DFT results

Compound	Space group	System	Method	Volume [Å³ per atom]
B20 RuGe	-	-	r²SCAN	14.3
Ru<sub>5</sub>Co<sub>4</sub>	I4/mmm	+1% uniaxial strain along [110]	r²SCAN	12.1